Calculated properties

orthorhombic TiGe₂TeF₆ (space group #38), no spin; r2SCAN+D4; density 4.04 g/cm³
orthorhombic Sn₂Cs₂O₃ (space group #59); r2SCAN; density 4.96 g/cm³; energy above competing phases 12 meV/atom; cohesive energy 3.91 eV/atom [experiment: Sn2Cs2O3 (orthorhombic, Pnma): density = 4.84 g/cm³]